Computed values

Ce4CmO10 (I4/mmm); r²SCAN; sizes of spin moments (with spin-orbit coupling, Cm): 5.57 μB
KPbCr₂F₉ (Pnma); r2SCAN+U; sizes of spin moments (with spin-orbit coupling, Cr): 2.38 μB
KSr₂PuO₆ (P2₁/c); r²SCAN; sizes of spin moments (with spin-orbit coupling, Pu): 1.07 μB; net spin moment (with spin-orbit coupling): 0.97 μB per formula unit
Ac₃NpO₇ (Cmcm); r2SCAN+U; sizes of spin moments (with spin-orbit coupling, Np): 1.70 μB; net spin moment (with spin-orbit coupling): 1.86 μB per formula unit